{"formula": "Ba2PdPaO6", "sg": "P4/mmm", "xc": "DFT-r2SCAN", "plasma energy [eV]": 3.08, "RMS Fermi velocity [×10⁵ m/s]": 8.53, "electrical resistivity times electron MFP [×10⁻¹⁶ Ω m²]": 45.7, "lowest Drude plasma frequency [eV]": 0.61, "maximum plasma energy ħω_p [eV]": 3.75, "resistivity scaling figure of merit ρλ for the best axis [×10⁻¹⁶ Ω m²]": 31.4}
{"formula": "Zr4CoGa12", "sg": "Im-3m", "xc": "DFT-r2SCAN", "plasma energy [eV]": 4.44, "RMS Fermi velocity [×10⁵ m/s]": 5.71, "electrical resistivity times electron MFP [×10⁻¹⁶ Ω m²]": 15.3}